DFT results

compound	case	method	remark	distance of the molecule's oxygen atom from the attacked silicon atom [angstrom]
amorphous SiO2 with one OH group to six Si (modelled as Si36O75H6)	reaction Si-OH + CH3OH → Si-OCH3 + H2O of one molecule with one Si-OH bond, at one 1.61 Å bond picked for a low transition state, with the attacked Si bonded to 4 O, and the leaving O to 1 H and 1 Si at an angle of 120° to the bond, in the product	r2SCAN+rVV10	the glass is a bond-switching model	1.61